Simulation summary

| Formula | System | Functional | Remark | Result |
|---|---|---|---|---|
| reaction Ti(N(CH3)2)4* → Ti(N(CH3)2)3* + N(CH3)2* on Si-terminated C54-TiSi2(111) precovered with 8.8 Si per nm² | surface cell area 1.82 nm² | harmonic transition-state theory on rev-vdW-DF2 | this method missed its lab check on clean surfaces' barriers; the surface itself rearranges; the barrier may be far too high, as the path may not begin at the reactant's lowest pose; the search may have missed a lower arrangement of the layer | lg(k_rev/s⁻¹) at 300 °C, site-normalised, unit coverages 3.1 |
| low quartz (SiO2) | O monovacancy neighboring a S dopant on an O site, charge +1, spin 1/2, about C1 symmetry, nucleus: Si with 2 O at 1.61 to 1.63 Å and 1 S at 2.10 Å, with the most spin | HSE06 | this charge is never the stable one; the isotropic part lacks core polarization | ²⁹Si principal hyperfine coupling constant (smallest in magnitude) -965 MHz; median-magnitude eigenvalue of A(²⁹Si) -967 MHz; ²⁹Si A-tensor eigenvalue of greatest magnitude -1143 MHz |
| CH3F* → CH3* + F* on Pt(111) | - | RPBE//rev-vdW-DF2 | - | energy of the activated complex relative to the reactant in the gas phase 2.18 eV |
| gaseous Cr(OAc)3 | name: tris(acetato)chromium | ωB97X-D3(BJ) | - | centre-to-ligand Cr–O distance 2.000 angstrom; smallest O–Cr–O bond angle 66 °; θ_max(O–Cr–O) 162 ° |
| Ta(110) with 0.8×10¹⁴ F/cm² on its terrace | etch step *TaF + *F → TaF2(g) (the Ta is an adatom, and takes F from the terrace), 1.23 nm² surface cell | RPBE//r2SCAN+rVV10 | not checked against measurements; a higher saddle may lie on the way; the open-shell product is less sure | effective activation energy Ea,eff (largest uphill climb from any state to a later one, desorption included) 4.14 eV |
| Cl-terminated Si0.5Ge0.5(100)-(2×1) (one Cl per dimer atom) | N atom (bonded to 2 H and C, and to Si of the surface; donating 2 H bonds to Cl) of intact adsorbed aniline, adsorbate coverage of 0.82 per nm² | HSE06 ΔSCF on r2SCAN+rVV10 geometries | one random arrangement of the alloy | N 1s BE (vs. E_vac of the adsorbate-free surface, one-point calibration to experiment) 406.27 eV |
| polar orthorhombic (Pca21) HfO2 with Sc on 6.25% of the cation sites and compensating vacancies on 1.56% of the O sites | (111) film at +2% biaxial strain, one quasi-random Hf30Sc2O63 cell, uniform polarization reversal through the tetragonal structure | LDA | not checked against measurements | switching barrier Eb 50.5 meV per formula unit; ΔE(reversed − initial), same dopant site occupancy 7.6 meV per formula unit; Ps = ΔP/2 along the c axis 48.5 μC/cm2 |
| amorphous InGaZnO4 bearing OH, in a rearranged configuration | recoil ejection of Ga from the surface, gallium at a depth of 1.74 Å from the slab's highest atom, attached through 4 Ga–O bonds, recoiling perpendicularly outward, 0 K, 1.16 nm² cell | HSE06 on r2SCAN geometries | not checked against measurements; a learned potential made the glass | energy to remove a neutral Ga atom to infinity without relaxation 11.47 eV |
| otherwise clean (001) surface of GaAs in the β2(2×4) structure | reaction H2(g) + CH3* → H* + CH4(g) (exchange with a surface group; the molecule's H atom bonds to the surface group's C atom, and the rest of the molecule stays on the surface) at a surface Ga atom at the trench's edge, H on an adjacent As, 2.55 nm² surface cell | transition-state theory on rev-vdW-DF2//r2SCAN+rVV10 | not checked against measurements | decadic logarithm of the rate per available site in 1/s, from the gas phase over the barrier, at 1 Torr and 400 °C -7.3; decadic logarithm of the rate per available site in 1/s, from the gas phase over the barrier, at 1 Torr and 550 °C -5.4; decadic logarithm of the rate per available site in 1/s, from the gas phase over the barrier, at 1 Torr and 700 °C -4.1 |
| gaseous GeHMeCl | name: chlorohydrido(methyl)germanium | G0W0@ωB97X-D3(BJ)//ωB97X-D3(BJ) | not checked against measurements | binding energy of occupied level 1, counted from the highest, with levels of like energy grouped 8.6 eV; binding energy of occupied level 2, counted from the highest, with levels of like energy grouped 11.1 eV; binding energy of occupied level 3, counted from the highest, with levels of like energy grouped 11.7 eV; binding energy of occupied level 4, counted from the highest, with levels of like energy grouped 12.0 eV; binding energy of occupied level 5, counted from the highest, with levels of like energy grouped 12.4 eV; binding energy of occupied level 6, counted from the highest, with levels of like energy grouped 12.6 eV |
| amorphous oxide of Ga and Zn in the atomic ratio 1:2 | Zn atom (bonded to 4 O at 1.88 to 2.21 Å), defect-free, melt-quenched sample 5 | r2SCAN with semicore states | such values missed their lab check; a learned potential made the glass | nuclear quadrupole coupling constant C_Q of ⁶⁷Zn 32.8 MHz |
| amorphous Si3N4 with 4.3 NH2 and 4.3 NH per nm² | band of the antisymmetric C-H stretch of CH3 bonded to N (the 2nd highest in wavenumber of 3 such; 4 modes per cell) at the reacting site after the step N-H* + Hf(NMe2)4 → N-Hf(NMe2)3* + HNMe2, 1.2 nm² cell | rev-vdW-DF2 | such values missed their lab check in r2SCAN+rVV10; one small patch, and a learned potential made the glass; the product may have lower forms | intensity-weighted average harmonic wavenumber 2957 cm-1 |
| sulfur in place of carbon close to where SiO2 meets the polar surfaces of the 4H polytype of SiC | SiC side of interface 1 between Si-face 4H-SiC(0001) and SiO2, depth 1.2 Å, site with bonds to 4 Si | r2SCAN | one site in one model; the same calculation in HSE06 missed its lab check | position of the +2/0 charge transition level relative to the valence-band maximum of 4H-SiC 2.12 eV |
| GeSe2 in non-crystalline form | one H2O molecule, most stable site in a single supercell, center 2.98 Å from the nearest unperturbed host atom, shortest guest–host distance d(H–Se) = 2.59 Å, static | r2SCAN+rVV10 | a learned potential made the glass | highest harmonic frequency of the guest (host atoms fixed) 3760 cm-1; 2nd highest harmonic frequency of the guest (host atoms fixed) 3660 cm-1; 3rd largest harmonic wavenumber of the guest species with the host immobilized 1590 cm-1; harmonic wavenumber ν̃ of the 4th highest guest mode in a rigid glass matrix 350 cm-1; harmonic wavenumber ν̃ of the 5th highest guest mode in a rigid glass matrix 320 cm-1; harmonic wavenumber ν̃ of the 6th highest guest mode in a rigid glass matrix 240 cm-1 |
| CH2 adsorbed on Si-terminated IrSi(011) (axes b < a < c) precovered with 7.6 Si per nm² | 1.57 nm² cell | rev-vdW-DF2 | - | shortest C-Si distance (adsorbate C, surface Si) 1.92 angstrom; max. C-H bond length (adsorbate) 1.11 angstrom |
| [Hf(C4H3O6)(H2O)5]⁺ dissolved in water | dodecahedral, singlet, ligand bound by 1 alcohol O and 2 carboxyl O, protonated at alcohol O; ligand, in any protonation state: L-tartrate | ωB97M-V/SMD//B3LYP-D4 with no outer waters | - | energy of the highest occupied molecular orbital -9.761 eV; lowest unoccupied molecular orbital (LUMO) energy (state may be diffuse) 0.442 eV; continuum solvation energy -579.0 kJ mol⁻¹; μ about the COM 31.72 D |
| CH3OH adsorbed on Al-terminated NiAl(100) | - | detailed balance with unit sticking on r2SCAN+rVV10//rev-vdW-DF2 | the same calculation in rev-vdW-DF2 missed its lab check on binding energies | log10 k_des(200 °C) in s⁻¹ 4.5; log10 k_des(300 °C) in s⁻¹ 6.5; log10 k_des(400 °C) in s⁻¹ 7.9 |
| baddeleyite-type HfO2 | W dopant on a Hf site neighboring a Sc dopant on a Hf site, charge +2, spin 1/2, about C1 symmetry, nucleus: O with 3 Hf at 2.04 to 2.18 Å, 2.74 Å from the atom with the most spin | DD-PBE0 on HSE06 geometries | - | ¹⁷O hyperfine coupling (Axx + Ayy + Azz)/3 -9.04 MHz; anisotropic part b of the ¹⁷O hyperfine interaction (A∥ = a_iso + 2b) -9.49 MHz; spin-up minus spin-down electron count in the atom's Voronoi cell 0.054 electrons |
| cubic Y2O3 | Zn dopant on an Y site, Y site, CN = 6 (O), d_avg = 2.28 Å, M = 3 μB (q = +2), 2 μB (q = +1), metastable at q = +2 | HISS | the same atoms are lower as another defect; the carrier changes its orbital on the way; the host also self-traps holes; such barriers missed their lab check, and real ones can be far lower | classical barrier to hole trapping by the defect in charge state +1, from configuration-coordinate curves 0.15 eV; Marcus-theory energy barrier to hole capture, initial charge +1 0.13 eV |
| aqueous hydrolysis of the Si-O bond of SiF2-O in the ring SiF2O(SiH2O)2 (a cluster model of strained SiO2), assisted by H3PO4 | 3 extra explicit H2O, [etchant] = 1 M, associative pathway | r2SCAN-D4/SMD//B3LYP-D4 | this method missed its lab check | free energy of intermediate 2 (an adduct) with respect to the isolated reactants at 25 °C 23.9 kJ mol⁻¹; free energy of the third transition state (Si-O bond breaking with hydrogen transfer) with respect to the isolated reactants at 25 °C 23.3 kJ mol⁻¹ |
| near-interfacial nitrogen vacancy in the Al2SiO5/GaN(0001) system | 1.5 Å from the Al2SiO5/Ga-face GaN(0001) interface (interface 1), on the GaN side | HISS | one site in one model; one charge is only metastable; the same calculation in HSE06 missed its lab check | Et − Ev (-1/-2), GaN 5.05 eV; Et − Ev (-2/-3), GaN 4.82 eV |
| the transition state of the gas-phase oxidative addition Ru(acac)2(CO) + HI → RuH(acac)2I(CO) | singlet path, step 1 of 2; acac: acetylacetonate | ωB97X-D3(BJ) | - | length of the I–H bond that is cleaved in the reaction 1.64 angstrom; Mayer bond order of the I–H bond broken in the reaction 0.83; d(Ru–I) for the bond formed by the reaction 2.82 angstrom; Mayer bond order for the ruthenium–iodine bond established in the course of the reaction 0.52; d(Ru–H) for the bond formed by the reaction 2.21 angstrom; Mayer bond order for the ruthenium–hydrogen bond established in the course of the reaction 0.09 |
| amorphous oxide of In and Zn in the atomic ratio 1:3 | O atom (bonded to 1 In and 3 Zn at 1.95 to 2.13 Å), defect-free, melt-quenched sample 6 | LAK on r2SCAN geometries | such values missed their lab check; a learned potential made the glass | ¹⁷O C_Q -1.70 MHz |
| amorphous oxide of Ga and Zn in the atomic ratio 1:1 | Zn atom (bonded to 4 O; 3.72 Å from the defect) at an O vacancy holding one H (charge +1; as H on metal; the missing O was bonded to 2 Ga and 1 Zn; nearest metals Ga at 1.5 Å, Ga at 2.1 Å, Zn at 2.3 Å, Ga at 3.3 Å and Ga at 3.4 Å) | r2SCAN | not checked against measurements; a learned potential made the glass; without the cell's charged background, about 0.2 eV higher per unit of positive charge; with the core hole its sign may differ | initial-state contribution to the Zn 1s binding energy shift from the average over Zn atoms in the defect-free film -0.11 eV; defect-induced initial-state shift in the Zn 1s binding energy of the same atom -0.02 eV |